O_i near the o-HfO2(100)/a-SiO2 interface, 0.1 Å into the orthorhombic HfO2 from interface 1, bonded to 1 Hf + 1 O at charge +1, bonded to 1 Hf + 1 Si at charge -2, Fermi level at the VBM of orthorhombic HfO2, against O2 molecules by DFT (r2SCAN) (remark: one site in one model; not checked against measurements) → ΔHf (q = +1) -0.13 eV, ΔHf (q = 0) 0.87 eV, ΔHf (q = -1) 2.59 eV, ΔHf (q = -2) 3.40 eV
substitutional Zn on an Al site near the amorphous Al2O3/amorphous InGaZn4O7 interface, 0.9 Å into the amorphous Al2O3 from interface 2, at a site bonded to 5 O, Fermi level at the VBM of amorphous InGaZn4O7, against hcp Zn and fcc Al by HISS (remark: one site in one model; not converged with the cell's size; a hybrid's energy for a metal is a doubtful reference; not checked against measurements) → ΔHf (q = +1) 4.60 eV, ΔHf (q = -1) 7.21 eV
O vacancy near the interface of HfO2/SiO2 on Si(001) (model 2), 3.1 Å into the amorphous HfO2 from interface 3, the second interface of SiO2 with HfO2, at a site bonded to 3 Hf, Fermi level at the VBM of Si, against O2 molecules by DFT (r2SCAN) (remark: one site in one model; not converged with the cell's size; not checked against measurements) → ΔHf (q = +1) 5.28 eV
Al(N(CH3)2)3I adsorbed on the aluminum-terminated (110) face of D0₂₃-type ZrAl3 by RPBE//rev-vdW-DF2 (remark: the same calculation in rev-vdW-DF2 missed its lab check) → ΔE_form, energy zero set by solid Al and CH4, NH3, HI and H2 gases 4.22 eV
SiH3 adsorbed on Si-terminated tetragonal MoSi2(112) precovered with 16.9 F per nm², 1.24 nm² cell by rev-vdW-DF2 (remark: this method missed its lab check on clean surfaces; the surface itself rearranges; the layer rearranges into a higher form than its reference, and a lower one may exist; the layer has a lower arrangement that the search missed; may include a further rebuilding of the surface) → ΔEf [SiH4(g)/H2(g) reference] 0.43 eV, weakening of adsorption relative to the clean surface (positive if weaker) 1.21 eV
CH3CNCH3(ads) on Ni2Al3(10-11) with Al termination by RPBE//rev-vdW-DF2 (remark: the same calculation in rev-vdW-DF2 missed its lab check) → formation energy E_f with respect to gaseous CH4, NH3 and H2 3.01 eV
adsorbed CHCHC on Ir(100) by RPBE//rev-vdW-DF2 (remark: the same calculation in rev-vdW-DF2 missed its lab check) → ΔEf [CH4(g)/H2(g) reference] 3.67 eV
substitutional In on an Si site near the amorphous SiO2/amorphous InGaZnO4 interface, 0.9 Å into the amorphous SiO2 from interface 2, at a site bonded to 4 O, Fermi level at the VBM of amorphous InGaZnO4, against tetragonal In and Si by DFT (r2SCAN) (remark: one site in one model; includes a wider rearrangement of the stack; not checked against measurements) → ΔHf (q = 0) 5.58 eV, ΔHf (q = -1) 5.68 eV
adsorbed CH3CH2CH2C on Rh(100) by rev-vdW-DF2 (remark: this method missed its lab check) → ΔEf [CH4(g)/H2(g) reference] 1.82 eV
CH2CH2I adsorbed on Mo(110) precovered with 10.7 O per nm², 1.12 nm² cell by RPBE//rev-vdW-DF2 (remark: the same calculation in rev-vdW-DF2 missed its lab check on clean surfaces; the layer rearranges into a higher form than its reference, and a lower one may exist; the layer has a lower arrangement that the search missed) → formation energy E_f with respect to gaseous CH4, HI and H2 2.34 eV
near-interface H_i at the GaN(0001)/HfO2 interface, 4.6 Å into the amorphous HfO2 from interface 2, the N face, (000-1), of GaN against HfO2, bonded to 1 O at charge +1, bonded to 3 Hf at charge -1, Fermi level at the VBM of GaN, against H2 molecules by HISS (remark: one site in one model; the H stays a proton, with its electrons on the stack's own atoms; not converged with the cell's size; not checked against measurements) → ΔHf (q = 0) 1.28 eV
interstitial Si near the interface of SiO2 on Si(001) (model 3), 1.0 Å into the amorphous SiO2 from interface 1, bonded to 3 O at charge +2, bonded to 1 H + 3 Si at charge 0, Fermi level at the VBM of Si, against Si by DFT (r2SCAN) (remark: one site in one model; not checked against measurements) → ΔHf (q = +2) 3.05 eV